Simulation summary

the aqueous-phase reaction of HF₂⁻ with SiH₂(SiH₃)-SiH₃ (Si cluster model) that breaks the Si-Si bond (4 additional explicit H₂O, etchant at 1 mol L⁻¹, associative reaction path) was studied in r²SCAN-D4/SMD//B3LYP-D4 (remark: this method missed its lab check), where its relative Gibbs energy of the pre-reactive complex (25 °C, separated reactants as zero) equals 29.8 kJ mol⁻¹, its free energy of TS1 with respect to the isolated reactants at 25 °C (Si–F formation with 2 H transfers) equals 60.3 kJ mol⁻¹, its relative Gibbs energy of the intermediate adduct (25 °C, separated reactants taken as zero) equals 57.7 kJ mol⁻¹, its Gibbs energy at 25 °C of the second activated complex (Si–Si bond scission and 2 hydrogen transfers) taking the separated reactants as zero equals 101.1 kJ mol⁻¹ and its ΔG(separated reactants → product complex) at 25 °C equals -44.8 kJ mol⁻¹.
HF₂⁻ attack on a Zr(OH)₃-OZr(OH)₃ cluster representing ZrO₂ with Zr–O bond rupture in aqueous medium (no extra explicit waters, [etchant] = 1 mol/L, route where the incoming group first coordinates the metal) was studied in ωB97M-V/SMD//B3LYP-D4 (remark: this method missed its lab check; includes the metal's uptake of water; the metal may hold too few waters; with so few waters the separated reactants lie too high, so the etchant seems too reactive; forms with a further bridge, which can be much lower, were left out), where its relative Gibbs energy of the pre-reactive complex (25 °C, separated reactants as zero) equals 1.7 kJ mol⁻¹, its ΔG_TS1 referenced to the separate reactants (Zr–F bond making and H transfer, T = 25 °C) equals 4.7 kJ mol⁻¹, its Gibbs free energy of the first intermediate (bond intact, new non-water ligand on the metal) relative to the separated reactants at 25 °C equals -50.7 kJ mol⁻¹, its Gibbs free energy of TS2 (Zr–F bond formation) relative to the separated reactants at 25 °C equals -35.3 kJ mol⁻¹, its Gibbs free energy of the second intermediate (bond intact, new non-water ligand on the metal) relative to the separated reactants at 25 °C equals -111.2 kJ mol⁻¹ and its Gibbs free energy change at 25 °C from the isolated reactants to the third transition state (transfer of hydrogen) equals -42.9 kJ mol⁻¹.
Within ωB97M-V/C-PCM//B3LYP-D4, the aqueous cleavage of the Si-N bond of Si(OH)F₂-NHSiH₃ (a cluster model of silicon nitride) by the HO₂⁻ anion with its O-O bond intact (3 additional explicit H₂O, etchant at 1 mol L⁻¹, associative reaction path) (remark: this method missed its lab check) is found to have a relative Gibbs energy of the pre-reactive complex (25 °C, separated reactants as zero) of -32.9 kJ mol⁻¹, a ΔG‡(TS1) vs. separated reactants (Si–O formation, 25 °C) of 11.3 kJ mol⁻¹, a Gibbs free energy of the first intermediate (adduct) relative to the separated reactants at 25 °C of -37.0 kJ mol⁻¹, a free energy of intermediate 2 (an adduct) with respect to the isolated reactants at 25 °C of 3.2 kJ mol⁻¹, a Gibbs free energy change at 25 °C from the isolated reactants to the third transition state (transfer of hydrogen) of 6.2 kJ mol⁻¹ and an Int3 adduct free energy vs. free reactants (25 °C) of 6.0 kJ mol⁻¹.
Within ωB97M-V/C-PCM//B3LYP-D4, aqueous H₂O₂ oxidation of Si–H in SiH₂(SiH₃)-H with HF present, a cluster model of Si (3 extra explicit H2O, preassociated etchant at 1 mol/L, multistep oxidation) (remark: this method missed its lab check) is found to have a relative Gibbs energy of the pre-reactive complex (25 °C, separated reactants as zero) of 34.1 kJ mol⁻¹, a free energy of TS1 with respect to the isolated reactants at 25 °C (Si–F formation with 2 H transfers) of 104.5 kJ mol⁻¹, a relative Gibbs energy of the intermediate adduct (25 °C, separated reactants taken as zero) of 98.2 kJ mol⁻¹, a second transition-state free energy at 25 °C for oxygen–hydrogen bond formation with hydrogen transfer and cleavage of the Si–H and O–O bonds, referenced to infinitely separated reactants of 154.0 kJ mol⁻¹ and a ΔG(separated reactants → product complex) at 25 °C of -393.2 kJ mol⁻¹.
Within LC-ωPBE-D3(BJ)/SMD//B3LYP-D4, the aqueous cleavage of the Si-Ge bond of SiH2(GeH3)-GeH3 (a cluster model of SiGe) by OH⁻ (1 further explicit water, etchant at 1 mol/L, associative path) (remark: this method missed its lab check; with so few waters the separated reactants lie too high, so the etchant seems too reactive) is found to have a relative Gibbs energy of the pre-reactive complex (25 °C, separated reactants as zero) of 26.2 kJ mol⁻¹, a ΔG‡(TS1) vs. separated reactants (Si–O formation, 25 °C) of 44.7 kJ mol⁻¹, a Gibbs free energy of the first intermediate (adduct) relative to the separated reactants at 25 °C of 9.4 kJ mol⁻¹, a free energy of the second transition state (Si–Ge bond breaking) relative to the isolated reactants at 25 °C of 31.6 kJ mol⁻¹, a Gibbs free energy change at 25 °C from the separated reactants to the second intermediate, with the bond broken and a new group bonded to the central atom of 3.0 kJ mol⁻¹ and a Gibbs free energy change at 25 °C from the isolated reactants to the third transition state (transfer of hydrogen) of 11.5 kJ mol⁻¹.
the aqueous SiH₂(OH)-SiH₃ + H2O reaction assisted by H₃PO₄ (Si–Si cleavage in a cluster model of silicon) (with 3 extra water molecules treated explicitly, 1 mol L⁻¹ etchant, direct pathway involving no adduct) was studied in LC-ωPBE-D3(BJ)/SMD//B3LYP-D4 (remark: this method missed its lab check), where its relative Gibbs energy of the pre-reactive complex (25 °C, separated reactants as zero) equals 15.9 kJ mol⁻¹, its Gibbs free energy of the transition state (Si–O formation, Si–Si cleavage and 3 H transfers) relative to the separated reactants at 25 °C equals 129.0 kJ mol⁻¹ and its ΔG(separated reactants → product complex) at 25 °C equals -71.3 kJ mol⁻¹.
the aqueous cleavage of the Si-Si bond of SiH2(NH2)-SiH3 (a cluster model of silicon-rich nitride) by F⁻ (3 further explicit waters, etchant at 1 mol/L, associative path) was studied in PBE0-D3(BJ)/SMD//B3LYP-D4 (remark: this method missed its lab check), where its relative Gibbs energy of the pre-reactive complex (25 °C, separated reactants as zero) equals 29.1 kJ mol⁻¹, its ΔG‡(TS1) vs. separated reactants (Si–F formation, 25 °C) equals 51.9 kJ mol⁻¹, its Gibbs free energy of the first intermediate (adduct) relative to the separated reactants at 25 °C equals 38.4 kJ mol⁻¹, its Gibbs free energy of the second transition state (H transfer) relative to the separated reactants at 25 °C equals 48.5 kJ mol⁻¹, its free energy of intermediate 2 (an adduct) with respect to the isolated reactants at 25 °C equals 35.1 kJ mol⁻¹ and its relative Gibbs energy of the third transition state (Si-O bond formation, 25 °C, separated reactants = 0) equals 70.6 kJ mol⁻¹.
aqueous H₂O₂ oxidation of Si–H in Si(SiH₃)(OH)₂-H with NH₃ present, a cluster model of Si (3 extra explicit H2O, preassociated etchant at 1 mol/L, multistep oxidation) was studied in DLPNO-CCSD(T)/CBS//B3LYP-D4 plus ωB97M-V/SMD solvation (remark: this method missed its lab check), where its relative Gibbs energy of the pre-reactive complex (25 °C, separated reactants as zero) equals 29.4 kJ mol⁻¹, its ΔG‡(TS1) vs. separated reactants (Si–O formation, 25 °C) equals 59.0 kJ mol⁻¹, its relative Gibbs energy of the intermediate adduct (25 °C, separated reactants taken as zero) equals 32.0 kJ mol⁻¹, its second transition-state free energy at 25 °C for oxygen–hydrogen bond formation with hydrogen transfer and cleavage of the Si–H and O–O bonds, referenced to infinitely separated reactants equals 65.9 kJ mol⁻¹ and its ΔG(separated reactants → product complex) at 25 °C equals -436.3 kJ mol⁻¹.
hydrolytic cleavage of the silicon–oxygen bond of the SiO₂ model compound Si(OSiH₃)(OH)₂-OSiH₃ by H2O in an aqueous medium (no further explicit waters, etchant at 1 mol/L, associative path) was studied in DLPNO-CCSD(T)/CBS//B3LYP-D4 plus ωB97M-V/SMD solvation (remark: this method missed its lab check), where its relative Gibbs energy of the pre-reactive complex (25 °C, separated reactants as zero) equals 10.1 kJ mol⁻¹, its ΔG‡(TS1) vs. separated reactants (Si–O formation, 25 °C) equals 108.7 kJ mol⁻¹, its relative Gibbs energy of the intermediate adduct (25 °C, separated reactants taken as zero) equals 99.0 kJ mol⁻¹, its G(TS2) − G(separated reactants) for Si–O bond breaking with H transfer at 25 °C equals 153.2 kJ mol⁻¹ and its ΔG(separated reactants → product complex) at 25 °C equals 36.0 kJ mol⁻¹.
Within LC-ωPBE-D3(BJ)/SMD//B3LYP-D4, the aqueous cleavage of the Si-Si bond of SiH(OSiH3)2-SiH3 (a cluster model of silicon's native oxide) by F⁻ with NH4⁺ (associative mechanism, 3 additional explicit waters, preformed etchant complex at 1 mol/L) (remark: this method missed its lab check) is found to have a relative Gibbs energy of the pre-reactive complex (25 °C, separated reactants as zero) of 25.3 kJ mol⁻¹, a ΔG‡(TS1) vs. separated reactants (Si–F formation, 25 °C) of 43.4 kJ mol⁻¹, a Gibbs free energy of the first intermediate (adduct) relative to the separated reactants at 25 °C of 30.9 kJ mol⁻¹, a free energy of the Si–Si cleavage transition state TS2 at 25 °C relative to the reactants at infinite separation of 71.9 kJ mol⁻¹, a Gibbs free energy change at 25 °C from the separated reactants to the second intermediate, with the bond broken and a new group bonded to the central atom of 59.0 kJ mol⁻¹ and a ΔG(separated reactants → TS3) at 25 °C with 2 H transfers in TS3 of 69.2 kJ mol⁻¹.
the aqueous oxidation of the Ge-H bond of GeH(SiH3)2-H (a cluster model of SiGe) by ClO⁻ (3 further explicit waters, etchant at 1 mol/L, one-step oxidation) was studied in PBE0-D3(BJ)/SMD//B3LYP-D4 (remark: this method missed its lab check), where its relative Gibbs energy of the pre-reactive complex (25 °C, separated reactants as zero) equals 31.2 kJ mol⁻¹, its Gibbs energy of the transition state relative to the separated reactants (Ge-O forms, H-O forms, Ge-H breaks and O-Cl breaks, 25 °C) equals 102.0 kJ/mol and its ΔG(separated reactants → product complex) at 25 °C equals -304.2 kJ mol⁻¹.
H₂PO₄⁻-induced Si–O bond scission in Si(OSiH₃)(CH₃)₂–OSiH₃ (low-k OSG cluster model) in aqueous solution (3 additional explicit H₂O, etchant at 1 mol L⁻¹, associative reaction path) was studied in PBE0-D3(BJ)/SMD//B3LYP-D4 (remark: this method missed its lab check), where its relative Gibbs energy of the pre-reactive complex (25 °C, separated reactants as zero) equals 23.8 kJ mol⁻¹, its relative Gibbs energy of the intermediate adduct (25 °C, separated reactants taken as zero) equals 80.8 kJ mol⁻¹, its G(TS2) − G(separated reactants) for Si–O bond breaking with H transfer at 25 °C equals 83.7 kJ mol⁻¹ and its ΔG(separated reactants → product complex) at 25 °C equals 16.3 kJ mol⁻¹.